crystal, space group, system, theory, remark, heat of formation [eV/atom]
Zr3SnC4, "P-43m, no. 215", -, PET-OMAD-S (machine-learned potential), -, 0.1
Ti2Mo2TeSe7, -, free-standing 2D crystal, LDA, doubtful: it includes the strain energy of another functional's geometry, -0.7
Zn3Si2GeP6, "P31m, no. 157", -, SevenNet-l3i5 (machine-learned potential), -, -0.2
Sn3S4Se2, "Cm, no. 8", -, PET-OMat-S+D3(BJ) (machine-learned potential), -, -0.5
In2GaAsSb2, "P3m1, no. 156", -, PBE, doubtful: it includes the strain energy of another functional's geometry, -0.2
AlIn5N2As3Sb, "P1, no. 1", -, PBE, -, 0.0
Sc2SiGeO7, "Cm, no. 8", -, SevenNet-l3i5 (machine-learned potential), -, -2.8
BaSrCu4B4O12, "I422, no. 97", -, PBE, not the ground state, -1.9
zincblende SiGe, "F-43m, no. 216", -, PBE, doubtful: it includes the strain energy of another functional's geometry, 0.0
SiMoN2H4, "Amm2, no. 38", -, LDA, doubtful: it includes the strain energy of another functional's geometry, -0.1
CoZnTe2, R3m, -, MACE-MPA-0 (machine-learned potential), -, -0.1
Ir2RhAl3, "P-3m1, no. 164", -, vdW-DF-cx, doubtful: it includes the strain energy of another functional's geometry, -1.0